Calculated properties

Formula & Symmetry & Case & Theory & Remark & Result \\
\hline
NaBiTiSnO6 & R3 & ε_[11-20] = -2%, uniaxial & SCAN & - & theoretical minimum vertical band gap 2.835 eV \\
Ba3GeO4 & Pm-3m & - & PBEsol & - & bulk elastic modulus 84 GPa \\
spinel Co3O4 & - & strained +1.8% in shear between [001] and [110] & PBE & - & average nearest-neighbor distance 1.927 Å; min. Co–1NN distance 1.924 Å; distance from Co to its farthest first-shell neighbor 1.936 Å \\
HfTiBr8 & P2 & - & LDA & doubtful & electron effective mass m* 3.14 m₀ \\
V3Al2N & P4132 & - & revPBE & doubtful: it includes the strain energy of another functional's geometry & formation enthalpy -0.54 eV per atom \\
AlBNP & P3m1 & biaxially strained by -2% in the (0001) plane & PBE & - & theoretical minimum vertical band gap 1.316 eV \\
hexagonal YSi2 & - & - & r2SCAN & - & formation enthalpy -0.57 eV per atom \\
YSi2TaO8 & I-4m2 & ε_[100] = +1%, uniaxial & PBEsol & - & theoretical minimum vertical band gap 3.398 eV \\
Al2BN3 & - & 2D sheet, -1% in-plane biaxial strain & PBEsol & - & electron affinity χ 2.03 eV \\
ScPb2BiO6 & Imm2 & - & PBE & - & cell parameter a 5.932 Å; cell parameter along the b axis 8.355 Å; c-axis lattice parameter 6.084 Å; crystal density 8.419 g/cm^3; average nearest-neighbor distance 2.126 Å \\
HfZr4CN4 & R-3m & ε_[0001] = +1.5%, uniaxial & PET-OMAD-S (machine-learned potential) & - & atomic volume 12.0 A^3/atom \\
MgCo3O4 & P3m1 & - & PET-OMat-S (machine-learned potential) & - & arithmetic mean of the Voigt and Reuss shear moduli 26.32 GPa; Young's modulus (Voigt–Reuss–Hill average) 73.90 GPa; elastic stiffness c11 175.1 GPa; elastic stiffness c12 129.3 GPa; elastic stiffness c13 97.59 GPa; elastic stiffness c33 162.4 GPa \\
tetragonal PtS & - & biaxially strained by +0.75% in the (001) plane & GFN1-xTB (tight binding) & doubtful: it relaxed to a cell whose proportions differ from the given one's by over 8%; without LO-TO splitting & ω_max(Γ) 372 cm⁻¹ \\
Bi2RuAlO6 & P4/mmm & pressurized to 8 GPa & PBE & - & atomic volume 11.4 A^3/atom \\
ZrSn3S8 & R-3m & - & r2SCAN & - & elastic stiffness c13 19.32 GPa; elastic stiffness c33 86.81 GPa; elastic stiffness c44 23.49 GPa; Poisson's ratio (Hill) 0.240; longitudinal acoustic velocity (polycrystalline average) 4.402 km s⁻¹; v_t (polycrystal) 2.576 km s⁻¹ \\
CsKO & F-43m & biaxially strained by +1.6% in the (111) plane & LDA & - & atomic volume 24.0 A^3/atom \\